[DFT (PBEsol)] Ir [Fm3̄m], random distribution of S on the Ir sublattice, c = 2.9/100 per lattice site (remark: not fully relaxed): shortest S–S distance = 2.91 Å, closest S···Ir contact = 2.30 Å, shortest Ir–Ir distance = 2.64 Å